HCOO adsorbed on Ir(111) precovered with 7.8 CO per nm², 1.03 nm² cell / rev-vdW-DF2 (remark: this method missed its lab check on clean surfaces) / formation energy w.r.t. H<sub>2</sub>O(g) + CH<sub>4</sub>(g) + H<sub>2</sub>(g): 1.32 eV / change in adsorbate binding energy from the clean surface (positive = weakened, negative = strengthened): 0.21 eV